Calculated properties

Q: What does r2SCAN give for ruthenium incorporated on the aluminum sublattice in Ga3AlP4 (gallium aluminum phosphide) (P-43m, #215) (an ordered alloy)?
A: The Q_Bader(Ru), q = +1 is 0.23 e, the Q_Bader(Ru), q = 0 is 0.20 e and the Q_Bader(Ru), q = -2 is 0.10 e.